Calculated properties

When Ag$_3$AuSn$_2$Ti$_2$Te$_8$ (No. 5) is calculated with r2SCAN+D3(BJ), the formation energy is -0.24 eV/atom.
We ran MACE-MPA-0 (machine-learned potential) on HfMn (No. 227) and found that its formation energy is -0.23 eV/atom.
We ran r2SCAN+D3(BJ)-ATM on Ga$_5$NPAs$_3$ (No. 44) (remark: doubtful: it includes the strain energy of another functional's geometry) and found that its formation energy is -0.33 eV/atom.
When HfZrRuSi$_2$ (No. 12) is calculated with DFT (PBEsol), the formation energy is -0.95 eV/atom.